Calculated properties

Formula & Space group & Theory & Density of states within about 0.2 eV of the Fermi level [states/eV per atom] \\
\hline
NiCuIn & P3m1 & DFT (PBEsol) & 0.520 \\